PET-OMAD-S+D3(BJ) (machine-learned potential) predicts that Cd3Bi2S2Cl8 [C2/m] has a minimum optical phonon frequency ω_min at the Γ point (imaginary modes negative) of 20.39 cm-1.